Calculated properties

orthorhombic SmNi2P2 (space group No. 69), under biaxial strain of +3% in the (001) plane / hybrid DFT (HSE06) / average DOS within approximately ±0.4 eV of the Fermi level 0.364 states/eV per atom / maximum spin magnetic moment on a single atom 5.176 μB
tetragonal Ni3Sb (space group No. 139) / vdW-DF3-opt2 / average DOS within approximately ±0.4 eV of the Fermi level 0.859 states/eV per atom
La2Co4B2SiGe (space group Amm2) / WC / average DOS within approximately ±0.4 eV of the Fermi level 0.606 states/eV per atom
triclinic TaAs2 (space group No. 2) / DFT (r2SCAN) / average DOS within approximately ±0.4 eV of the Fermi level 0.102 states/eV per atom / maximum zone-centre vibrational frequency of the computational cell 274.9 1/cm
V4SiS8 (space group F-43m) / DFT (r2SCAN) / average DOS within approximately ±0.4 eV of the Fermi level 0.266 states/eV per atom / spin polarisation near the Fermi level -80.68 % / maximum spin magnetic moment on a single atom 0.973 μB
orthorhombic NbCuZn2 (space group No. 65) / DFT (PBEsol) / average DOS within approximately ±0.4 eV of the Fermi level 0.404 states/eV per atom
theta-MnN (space group No. 139), +1.5% uniaxial strain parallel to [110] / hybrid DFT (HSE06) / average DOS within approximately ±0.4 eV of the Fermi level 0.205 states/eV per atom / maximum spin magnetic moment on a single atom 3.740 μB / E_strained − E_unstrained 1.818 meV atom⁻¹ / axial stress under uniaxial loading (tensile positive) 3.565 GPa; vs experiment: unstrained MnN (θ, tetragonally distorted rocksalt, I4/mmm): ordered moment 3.3 μB (for Mn, 298 K, neutron powder diffraction)
tetragonal Sc2Zr2FeRuCo2 (space group No. 107) / hybrid DFT (HSE06) / average DOS within approximately ±0.4 eV of the Fermi level 0.275 states/eV per atom / Voigt–Reuss–Hill shear modulus 79.68 GPa / Young's modulus E in the Hill approximation 203.2 GPa / maximum zone-centre vibrational frequency of the computational cell 315.7 1/cm / formation energy referenced to the P4mm phases of ScZrRuCo and ScZrFeCo 8.636 meV atom⁻¹ / Hill-averaged Poisson ratio 0.275
Ti2Cr3Mo (space group R-3m) / hybrid DFT (HSE06) / average DOS within approximately ±0.4 eV of the Fermi level 0.428 states/eV per atom / Voigt–Reuss–Hill shear modulus 73.55 GPa / Young's modulus E in the Hill approximation 198.6 GPa / maximum zone-centre vibrational frequency of the computational cell 399.4 1/cm / formation energy referenced to the Fd-3m phases of TiCr2 and TiMo2 28.09 meV atom⁻¹ / Hill-averaged Poisson ratio 0.350
orthorhombic W3Mo6Mn2Cr (space group No. 44) / hybrid DFT (HSE06) / average DOS within approximately ±0.4 eV of the Fermi level 0.502 states/eV per atom / formation energy referenced to the F-43m phases of WMo2Cr and WMo2Mn -6.913 meV atom⁻¹
tetragonal ZrTiNbN3 (space group No. 107) / hybrid DFT (HSE06) / average DOS within approximately ±0.4 eV of the Fermi level 0.334 states/eV per atom
orthorhombic Rh6Cu3Sn2Si (space group No. 71) / optPBE-vdW / average DOS within approximately ±0.4 eV of the Fermi level 0.521 states/eV per atom / formation energy referenced to the Fm-3m phases of Rh2CuSi and Rh2CuSn -1.141 meV atom⁻¹